DFT results

[DFT (LDA)] Pb2HgS3 [C2/m], (100) surface, 12.0 Å film: computed smallest direct gap = 1.035 eV